| Compound | Case | Theory | Remark | Result |
|---|---|---|---|---|
| NF3/TiN(100), clean surface | undissociated, 0.86 molecules/nm² | r2SCAN+rVV10 | the program warned about an electronic state; at best metastable, as a reacted form is lower in r2SCAN+rVV10 | d_min(N_ads-Ti_surf) 2.39 angstrom; largest change in F-N bond length on adsorption 0.007 angstrom |
| SiF3N(CH3)2 adsorbed on Si/Ti-terminated C54-TiSi2(131) (axes a < b < c) | - | rev-vdW-DF2 | - | d_min(N–Ti), adsorbate N to surface Ti 2.38 angstrom; intra-adsorbate C–N bond length 1.50 angstrom; intra-adsorbate N–Si bond length 1.75 angstrom; maximum Si-F bond length within the adsorbate 1.59 angstrom |